Calculated properties

## SnGeSTe (space group Cm), uniaxially strained by -3% along [010]
PBE0@PBE results
calculated band gap Eg: 1.05 eV

## AgZrS2 (space group R3m)
PBEsol results
calculated band gap Eg: 0.00 eV

## SrZr3O6 (space group R32)
MACE-MPA-0 (machine-learned potential) results
lowest optical phonon frequency at Γ (imaginary shown as negative): -181.0 cm-1

## Sn4C3Ge (space group P-4m2)
PBEsol results
density ρ: 6.518 g cm⁻³
mean nearest-neighbour distance: 2.259 Å
lattice constant a: 3.713 Å
unit-cell edge length c: 10.78 Å
average distance from the Sn site to its first coordination shell: 2.217 Å